Calculated properties

GGA-PBEsol run on N substituting for O in a TiN(001)/monoclinic HfO2(010)/TiN(001) stack, 2.1 Å from the electrode's outer plane at interface 1, at a site bonded to 3 Hf + 1 Ti, 9.4×10¹³ per cm² (remark: one site in one model; includes another atom's leaving its site; includes a wider rearrangement of the stack; not checked against measurements) finished: formation energy at the electrode's Fermi level (against N2 molecules and O2 molecules) = 1.70 eV